DFT results

La$_2$Mg$_2$NSb$_2$ (space group I4/mmm), neutral interstitial La, 35-atom host supercell by r²SCAN+D3(BJ) => DOS within ~0.4 eV of E$_F$ 0.389 states/eV per atom
MoIr3 (space group P63/mmc), Ag substituting for Ir, 1 in 18 by HISS => DOS within ~0.4 eV of E$_F$ 0.448 states/eV per atom
SrMgPdZn (space group R3m) by r²SCAN => DOS within ~0.4 eV of E$_F$ 0.473 states/eV per atom
InPt$_2$Sc$_2$ (space group P4/mbm), neutral missing Pt atom, 30-atom host supercell by GGA-PBEsol => DOS within ~0.4 eV of E$_F$ 0.659 states/eV per atom
AuNiY (space group P2$_1$/c) by DFT-LDA => DOS within ~0.4 eV of E$_F$ 0.662 states/eV per atom
F$_2$Rb (space group I4/mmm), Ba incorporated on the Rb sublattice, on 1 of 8 sublattice sites by HSE => DOS within ~0.4 eV of E$_F$ 0.771 states/eV per atom
In$_3$Mg$_3$Pt$_2$Rh (space group P31m), neutral Mg-on-In antisite, 54-atom host supercell by GGA-PBEsol => DOS within ~0.4 eV of E$_F$ 0.426 states/eV per atom
In$_3$Pd$_2$ (space group P-3m1) by BEEF-vdW (remark: doubtful) => DOS within ~0.4 eV of E$_F$ 0.330 states/eV per atom
AlCaInMg$_5$ (space group C2/c) by HSE (remark: doubtful) => DOS within ~0.4 eV of E$_F$ 0.275 states/eV per atom
AgGeSi$_2$Sr$_2$ (space group Fmmm) by DFT-LDA => DOS within ~0.4 eV of E$_F$ 0.255 states/eV per atom
Mo2Si3C5 (space group Cm), neutral Si-on-Mo antisite, 30-atom cell by optB88-vdW => DOS within ~0.4 eV of E$_F$ 0.275 states/eV per atom
Ca$_3$Ni$_2$Sb$_4$Zn$_2$ (space group P-3m1), Hg incorporated on the Zn sublattice, on 1 of 6 sublattice sites by optPBE-vdW => DOS within ~0.4 eV of E$_F$ 0.551 states/eV per atom